Calculated properties

| Formula | Symmetry | Functional | DMC atomization energy per atom [eV atom⁻¹] |
|---|---|---|---|
| Sb5B24O2N22Br6F | P1 | diffusion Monte Carlo on cohesion (with LDA's fixed nodes) | 5.95 |